DFT results

crystal & space group & case & theory & remark & result \\
\hline
the gas-phase oxidative addition Ru(cymene) + SiH4 → RuH(cymene)(SiH3) & - & cymene: p-cymene & PW6B95-D3(BJ)//ωB97X-D3(BJ) (ωB97X-V for some structures) & the same calculation in ωB97M-V missed its lab check on transition metals' reaction enthalpies & ΔH$_r$(T = 298 K) -225.6 kJ/mol \\
clean Si(100) surface in the p(2×2) buckled-dimer reconstruction & - & etch step SF6(g) → 3 F (each on 1 Si) + SF3 (on 1 Si) (SF6 breaking its S-F bond), surface area of 1.18 nm² per cell & RPBE//r2SCAN+rVV10 & not checked against measurements & ΔE‡ relative to the adsorbed state 0.34 eV; E$_{TS}$ relative to the separated reactants 0.48 eV; backward reaction barrier 8.33 eV; overall energy barrier (largest energy rise from any state to any later state) 0.48 eV \\
gaseous Ni(NH2)2 & - & name: diamidonickel & ωB97X-D3(BJ) & - & Ni–N interatomic distance (central atom to ligand) 1.792 angstrom; N–Ni–N interatomic angle 180 ° \\
NiF$_2$⁺ + F + 2e⁻ channel in electron ionization of gaseous NiF$_3$ & - & - & B2GP-PLYP-D3(BJ)//ωB97X-D3(BJ) & not checked against measurements; an electronic state is unsure & thermochemical threshold at 0 K 13.93 eV \\
the reaction WO2Cl2* + SiI3* → WO2Cl* + SiClI3* on Si-terminated tetragonal WSi2(112) & - & - & harmonic transition-state theory on r2SCAN+rVV10//rev-vdW-DF2 & the same calculation in rev-vdW-DF2 missed its lab check on barriers; an adsorbate has partly split; only an estimate, as no saddle converged; further bonds break past the saddle & log10 of the reverse reaction rate per site in s⁻¹ at unit coverages and 300 °C 4.4 \\
Hf(NEtMe)4 adsorbed on TiN(111), with a full layer of O in the places of the next N, and H on one O in three & - & non-dissociative adsorption, θ = 0.62 nm⁻² & r2SCAN+rVV10 & an idealized termination; at best metastable, as a reacted form is lower in r2SCAN+rVV10 & E$_{def}$,surf 0.13 eV; E$_{def}$(adsorbate) 0.38 eV; interaction energy of the strained adsorbate and surface in the distortion/interaction analysis -1.65 eV; nonlocal dispersion component of E$_{ads}$ -0.87 eV \\
O vacancy near the amorphous Al$_2$O$_3$/amorphous InGaZnO$_4$ interface & - & mixed Al/In coordination (2 Al, 2 In), 0.4 Å inside a-Al$_2$O$_3$ from interface 2 & HSE06 & one site in one model & net spin magnetic moment in charge state 0 0.00 μB; minimum cross-vacancy Al-In distance, q = 0 2.87 angstrom \\
hydroxylated rutile SnO$_2$(110) with 4.7 terminal OH and 4.7 bridging OH per nm² & - & reaction O-H* + SiMe3(NMe2) → O-SiMe3* + HNMe2 (first ligand exchange), A = 1.29 nm² per surface cell & r2SCAN+rVV10 & not checked against measurements; sensitive to the slab's thickness & binding energy before reaction (negative if bound) -0.79 eV; ΔE$_{rxn}$ from the separated reactants to the separated products -0.80 eV; reaction energy to the adsorbed product state, referenced to the separated reactants, before desorption -0.93 eV; product desorption energy 0.13 eV \\
gas-phase dissociation V(O)Me → VO + CH3 & - & - & CCSD(T)//ωB97X-D3(BJ) & not checked against measurements; some of this molecule's thresholds have a large triples correction & bond dissociation energy (BDE) at 0 K 2.37 eV \\
OSG (SiCOH) with one methyl group per three Si atoms (modeled as Si$_{30}$C$_{10}$O$_{55}$H$_{30}$) & - & reaction Si-O + H2O → Si-OH + H-O of one molecule with one Si-O bond, single site chosen for low product energy, bond length: 1.63 Å, attacked Si coordination: 3 O + 1 C, leaving O coordination: 2 Si, bond angle at that O: 151° & r2SCAN+rVV10 & this method missed its lab check on reaction energies; the glass is a bond-switching model & Gibbs energy of reaction Δ$_r$G (25 °C, all partial pressures 1 bar) -0.22 eV; Gibbs energy of reaction Δ$_r$G (400 °C, all partial pressures 1 bar) 0.38 eV; Gibbs energy of reaction Δ$_r$G (900 °C, all partial pressures 1 bar) 1.14 eV \\
InGaZnO$_4$ (indium gallium zinc oxide) & P2/m, monoclinic & point defect Co$_\text{Ga}$, cation-ordered structure, total magnetic moment 4 μB for q = 0 and 3 μB for q = -1 & DD-r2SCAN & such values missed their lab check & photoluminescence linewidth at 0 K for recombination of a valence-band hole with the defect in charge state -1 0.51 eV \\
4H-SiC(0001), with one OH on each top Si atom & - & ordered monolayer of the silanetriol C18H40O3Si (O-H* + R-Si(OH)3 → O-Si(OH)2R* + H2O, R = octadecyl), molecular coverage 4.07 nm⁻², 1 per periodic cell & optB88-vdW on rev-vdW-DF2 geometries & not checked against measurements; on the hexagonally stacked one of this polytype's two terraces; the silanes aren't cross-linked & reaction energy per molecule relative to the uncoated surface and gas-phase molecules (negative = favorable) -2.61 eV \\